Calculated properties

| compound | space group | system | method | remark | result | experiment |
|---|---|---|---|---|---|---|
| Y-Sc-Ag compound YScAg3 | Cmcm, #63 | - | LDA | - | average DOS within approximately ±0.4 eV of the Fermi level 0.712 states/eV per atom | - |
| niobium titanium tin sulfide (Nb2TiSnS8) | P-1, #2 | -1.5% axial strain in the [001] direction | r²SCAN+D3(BJ) | - | average DOS within approximately ±0.4 eV of the Fermi level 0.425 states/eV per atom; total energy per atom referenced to zero strain 1.869 meV per atom; tension-positive uniaxial stress -1.905 GPa | - |
| ordered Sr5Mg0.5Cd0.5 | I4/mmm, #139 | - | r²SCAN | - | average DOS within approximately ±0.4 eV of the Fermi level 1.108 states/eV per atom; Voigt–Reuss–Hill shear modulus 6.83 GPa; polycrystalline Young's modulus (Hill) 17.61 GPa; elastic stiffness c11 22.38 GPa; elastic stiffness c12 8.45 GPa; elastic stiffness c13 11.96 GPa | - |
| L12 Pd3Co | - | - | r²SCAN | - | average DOS within approximately ±0.4 eV of the Fermi level 1.074 states/eV per atom; DOS spin polarization near E_F -54.62 %; frequency of the highest optical mode at Γ in the computed cell 258.7 cm^-1; largest atomic spin magnetic moment 2.278 μ_B | Pd3Co (phase not stated): ordered moment = 2 μB (for Co, neutron diffraction) |
| Mg-Sc-Hf-Ti compound Mg3Sc6Hf2Ti | Cmmm, #65 | - | PBEsol | doubtful: it relaxed to a cell whose proportions differ from the given one's by over 8% | average DOS within approximately ±0.4 eV of the Fermi level 1.106 states/eV per atom; Voigt–Reuss–Hill shear modulus 34.11 GPa; polycrystalline Young's modulus (Hill) 86.38 GPa; frequency of the highest optical mode at Γ in the computed cell 243.4 cm^-1; formation energy referenced to the P4/mmm phases of MgSc2Hf and MgSc2Ti 4.678 meV per atom; Voigt-Reuss-Hill Poisson ratio ν_VRH 0.266 | - |
| Fe4Co2Al3Si3 | Imm2 | - | r²SCAN | - | average DOS within approximately ±0.4 eV of the Fermi level 0.218 states/eV per atom; frequency of the highest optical mode at Γ in the computed cell 428.8 cm^-1; formation energy referenced to the Fm-3m phases of Co2AlSi and Fe2AlSi -37.84 meV per atom | - |
| Ag4Al | I4/m | - | optPBE-vdW | - | average DOS within approximately ±0.4 eV of the Fermi level 0.283 states/eV per atom | - |
| SrHg | Pm-3m | - | PBEsol | - | average DOS within approximately ±0.4 eV of the Fermi level 0.652 states/eV per atom | - |
| IrSn | Pnma | on the lattice of IrGe | HISS | - | average DOS within approximately ±0.4 eV of the Fermi level 0.329 states/eV per atom | - |
| Ti2Cu3Ag | P-6m2 | - | SCAN | - | average DOS within approximately ±0.4 eV of the Fermi level 0.654 states/eV per atom | - |
| titanium gallium carbide (Ti3GaC) | Cmcm, #63 | - | WC | - | average DOS within approximately ±0.4 eV of the Fermi level 0.697 states/eV per atom | - |
| Pb2Zn3SiP6 | C2, #5 | - | PBEsol | - | average DOS within approximately ±0.4 eV of the Fermi level 0.084 states/eV per atom | - |